DFT results

Lu2Ni2Al [#71], Fuchs–Sondheimer p = 0, no grain-boundary scattering, averaged over orientations by r2SCAN + a Boltzmann size-effect model (remark: not checked against measurements; its bulk resistivity comes from a calculation that missed its lab check) → electrical resistivity as a 5 nm thin film at 295 K 43.7 micro-ohm cm, electrical resistivity as a 10 nm thin film at 295 K 34.6 micro-ohm cm, electrical resistivity as a 20 nm thin film at 295 K 29.9 micro-ohm cm, electrical resistivity as a 50 nm thin film at 295 K 27.2 micro-ohm cm
CaAg2 [#74], (011) single crystal, transport along [100], fully diffuse surface scattering (p = 0) by r2SCAN + a Boltzmann size-effect model (remark: not checked against measurements; its bulk resistivity comes from a calculation that missed its lab check) → electrical resistivity as a 5 nm thin film at 295 K 13.9 micro-ohm cm, electrical resistivity as a 10 nm thin film at 295 K 10.1 micro-ohm cm, electrical resistivity as a 20 nm thin film at 295 K 7.95 micro-ohm cm
MoPt2-type WPt2, (011) single crystal, transport along [100], fully diffuse surface scattering (p = 0) by r2SCAN + a Boltzmann size-effect model (remark: not checked against measurements; its bulk resistivity comes from a calculation that missed its lab check) → electrical resistivity as a 5 nm thin film at 295 K 12.9 micro-ohm cm, electrical resistivity as a 10 nm thin film at 295 K 10.8 micro-ohm cm, electrical resistivity as a 20 nm thin film at 295 K 9.81 micro-ohm cm
YCoSi2 [Cmcm], averaged over orientations, single crystal with fully diffuse surfaces by RPBE + a Boltzmann size-effect model (remark: not checked against measurements; its bulk resistivity comes from a calculation that missed its lab check) → electrical resistivity as a 5 nm thin film at 295 K 58.3 micro-ohm cm, electrical resistivity as a 10 nm thin film at 295 K 48.6 micro-ohm cm, electrical resistivity as a 20 nm thin film at 295 K 43.8 micro-ohm cm, electrical resistivity as a 50 nm thin film at 295 K 41.1 micro-ohm cm